Computed values

| Crystal | Space group | Functional | Static ε_r | measured |
|---|---|---|---|---|
| SnGe3O8 | Immm, No. 71 | r2SCANh | 14.0 | - |
| AgZn2BO4 | Pc, No. 7 | r2SCANh | 9.3 | - |
| BaCu2O2 | I4_1/amd, No. 141 | PBE0 | 14.2 | - |
| InAl3As4 | P-43m | r2SCANh | 10.7 | - |
| SrZn2O3 | Immm, No. 71 | r2SCANh | 20.4 | - |
| ZrO2 | P4_2/nmc, No. 137 | PBE0 | 51.1 | static permittivity = 26 (tetragonal, ceramic, 298 K, at 100 kHz) |
| dolomite-type BaTi(BO3)2 | R-3, No. 148 | r2SCANh | 16.0 | static permittivity = 11.5 (ceramic, at microwave frequency) |
| Zr2TiO6 | Pbcn, No. 60 | r2SCAN meta-GGA | 43.0 | - |